Calculated properties

- aqueous ligand substitution [TaO(OH)4(H2O)]⁻ + C6H6O → [Ta(C6H5O)(OH)5]⁻ + H2O, ligand, in any protonation state: phenolate: DLPNO-CCSD(T)/CBS//B3LYP-D4 plus ωB97M-V/SMD solvation with no outer waters (remark: not checked against measurements, and ωB97M-V/SMD's mean absolute error on binding constants is 9.3 log units) log10 of the equilibrium constant at 25 °C -1.5
- reaction [Pt(NH3)(OH)4(H2O)] + NH3 ⇌ [Pt(NH3)2(OH)4] + H2O in aqueous solution: r2SCAN-D4/SMD//B3LYP-D4 with no outer waters (remark: not checked against measurements, and ωB97M-V/SMD's mean absolute error on binding constants is 9.3 log units) log10 of the equilibrium constant at 25 °C 12.6
- aqueous ligand substitution [TaOF2(OH)2(H2O)]⁻ + HF → [TaOF3(OH)(H2O)]⁻ + H2O: ωB97M-V/C-PCM//B3LYP-D4 with no outer waters (remark: not checked against measurements, and ωB97M-V/SMD's mean absolute error on binding constants is 9.3 log units) log10 of the equilibrium constant at 25 °C 9.9
- reaction [TaO(OH)4(H2O)]⁻(aq) + C2H4O3(aq) ⇌ [Ta(C2H2O3)(OH)4]⁻(aq) + 2 H2O, ligand, in any protonation state: glycolate: r2SCAN-D4/SMD//B3LYP-D4 with no outer waters (remark: not checked against measurements, and ωB97M-V/SMD's mean absolute error on binding constants is 9.3 log units) log10 of the equilibrium constant at 25 °C 12.0
- [Zr(H2PO4)(OH)(H2O)6]²⁺ + H3PO4 ⇌ [Zr(H2PO4)2(H2O)6]²⁺ + H2O in water, ligand, in any protonation state: phosphate: LC-ωPBE-D3(BJ)/SMD//B3LYP-D4 with no outer waters (remark: not checked against measurements, and ωB97M-V/SMD's mean absolute error on binding constants is 9.3 log units) log10 of the equilibrium constant at 25 °C 9.4
- reaction [RuO(OH)4] + C2H5NO2 ⇌ [RuO3(C2H5NO2)(H2O)] + H2O in aqueous solution, ligand, in any protonation state: glycinate: r2SCAN-D4/SMD//B3LYP-D4 with 12 explicit outer waters (remark: not checked against measurements, and ωB97M-V/SMD's mean absolute error on binding constants is 2.5 log units; a structure keeps a stray imaginary mode) log10 of the equilibrium constant at 25 °C 2.8
- the aqueous equilibrium [WO3(OH)]⁻ + C6H6O3 ⇌ [WO2(C6H5O3)(OH)2]⁻, ligand, in any protonation state: maltolate: PBE0-D3(BJ)/SMD//B3LYP-D4 with no outer waters (remark: not checked against measurements, and ωB97M-V/SMD's mean absolute error on binding constants is 9.3 log units) log10 of the equilibrium constant at 25 °C 1.8
- [Zr(C2H3O2)(OH)(H2O)5]²⁺ + C2H4O2 = [Zr(C2H3O2)2(H2O)4]²⁺ + 2 H2O (aqueous), ligand, in any protonation state: acetate: PBE0-D3(BJ)/SMD//B3LYP-D4 with no outer waters (remark: not checked against measurements, and ωB97M-V/SMD's mean absolute error on binding constants is 9.3 log units) log10 of the equilibrium constant at 25 °C 2.3
- the aqueous equilibrium [SiO2(OH)2]²⁻ + C6H6O3 ⇌ [SiO2(C6H5O3)(OH)]²⁻ + H2O, ligand, in any protonation state: maltolate: ωB97M-V/C-PCM//B3LYP-D4 with no outer waters (remark: not checked against measurements, and ωB97M-V/SMD's mean absolute error on binding constants is 9.3 log units) log10 of the equilibrium constant at 25 °C -2.3
- reaction [TaO(OH)4(H2O)]⁻(aq) + C3H6O3(aq) ⇌ [Ta(C3H4O3)(OH)4]⁻(aq) + 2 H2O, ligand, in any protonation state: L-lactate: ωB97M-V/SMD//B3LYP-D4 with no outer waters (remark: not checked against measurements, and ωB97M-V/SMD's mean absolute error on binding constants is 9.3 log units) log10 of the equilibrium constant at 25 °C 12.1, standard Gibbs energy of reaction at 25 °C -68.8 kJ/mol
- the aqueous equilibrium [Zr(OH)4(H2O)2] + C4H4O4 ⇌ [Zr(C4H2O4)(OH)2(H2O)2] + 2 H2O, ligand, in any protonation state: maleate: LC-ωPBE-D3(BJ)/SMD//B3LYP-D4 with no outer waters (remark: not checked against measurements, and ωB97M-V/SMD's mean absolute error on binding constants is 9.3 log units) log10 of the equilibrium constant at 25 °C 9.7
- the aqueous equilibrium [WO3(C2H4NO2)(OH)]²⁻ + C2H5NO2 ⇌ [WO3(C2H4NO2)2]²⁻ + H2O, ligand, in any protonation state: glycinate: PBE0-D3(BJ)/SMD//B3LYP-D4 with 12 explicit outer waters (remark: not checked against measurements, and ωB97M-V/SMD's mean absolute error on binding constants is 2.5 log units) log10 of the equilibrium constant at 25 °C -0.7
- solution-phase reaction C2H5NO2 + [WO4]²⁻ → H2O + [WO3(C2H3NO2)]²⁻ (solvent: water), ligand, in any protonation state: acetohydroxamate: ωB97M-V/C-PCM//B3LYP-D4 with no outer waters (remark: not checked against measurements, and ωB97M-V/SMD's mean absolute error on binding constants is 9.3 log units) log10 of the equilibrium constant at 25 °C 3.2
- the aqueous equilibrium [Ge(OH)6]²⁻ + C6H5NO2 ⇌ [Ge(C6H4NO2)(OH)5]²⁻ + H2O, ligand, in any protonation state: picolinate: PBE0-D3(BJ)/SMD//B3LYP-D4 with no outer waters (remark: not checked against measurements, and ωB97M-V/SMD's mean absolute error on binding constants is 9.3 log units) log10 of the equilibrium constant at 25 °C 6.0
- reaction [Sb(OH)3] + H4SiO4 ⇌ [Sb(H3SiO4)(OH)2] + H2O in aqueous solution, ligand, in any protonation state: silicate: DLPNO-CCSD(T)/CBS//B3LYP-D4 plus ωB97M-V/SMD solvation with no outer waters (remark: not checked against measurements, and ωB97M-V/SMD's mean absolute error on binding constants is 9.3 log units) log10 of the equilibrium constant at 25 °C 0.1
- aqueous ligand substitution [MoO2(C2O4)(OH)(H2O)]⁻ + C2H2O4 → [MoO2(C2H2O4)(C2O4)(OH)]⁻ + H2O, ligand, in any protonation state: oxalate: ωB97M-V/C-PCM//B3LYP-D4 with no outer waters (remark: not checked against measurements, and ωB97M-V/SMD's mean absolute error on binding constants is 9.3 log units) log10 of the equilibrium constant at 25 °C -2.0